* Ca<sub>2</sub>AsI [R-3m]: Boltzmann equation in r²SCAN+rVV10 relative coherence contribution to the lattice thermal conductivity at 300 K (BTE, r2SCAN) 2.92 %, ratio of largest to smallest principal lattice thermal conductivity at 300 K from the phonon Boltzmann equation at the r²SCAN level 1.79, lowest principal lattice thermal conductivity at 300 K from the phonon Boltzmann equation with r2SCAN force constants 1.60 W/(m·K), average phonon broadening relative to mode frequency at 300 K from the BTE with the r2SCAN functional 1.99 %, direction-averaged lattice thermal conductivity κ<sub>L</sub> at 300 K from dispersion-corrected r2SCAN 2.45 W/(m·K)
* Ca3Sn2O7 [Cmc21]: Boltzmann equation in r²SCAN relative coherence contribution to the lattice thermal conductivity at 300 K (BTE, r2SCAN) 13.45 %, ratio of largest to smallest principal lattice thermal conductivity at 300 K from the phonon Boltzmann equation at the r²SCAN level 1.29, lowest principal lattice thermal conductivity at 300 K from the phonon Boltzmann equation with r2SCAN force constants 4.11 W/(m·K), average phonon broadening relative to mode frequency at 300 K from the BTE with the r2SCAN functional 1.98 %, mean κ<sub>lat</sub> at T = 300 K obtained by solving the phonon Boltzmann equation with r2SCAN force constants 4.77 W/(m·K), average lattice thermal conductivity at 300 K for a grain size of 20 nm (r2SCAN) 2.38 W/(m·K)